DFT results

crystal, symmetry, case, method, remark, result
SnZrHf2Se6S2, C2, -, SOGGA, doubtful: it includes the strain energy of another functional's geometry, enthalpy of formation -1.07 eV atom⁻¹
Al3InSbAs3, P3m1, -, PET-OMat-S (machine-learned potential), without LO-TO splitting, top zone-centre optical mode 357 cm⁻¹
GaBP2, P-4m2, +2.4% biaxial strain parallel to (110), LDA, -, calculated band gap 0.00 eV
MgCd2Sn, P4/mmm, on the lattice of MgAg2Sn, rev-vdW-DF2, -, "near-Fermi-level density of states (DOS, window half-width ≈ 0.2 eV) 0.343 states/eV per atom; mean Fermi velocity ⟨vF⟩ 12.54 10⁵ m/s"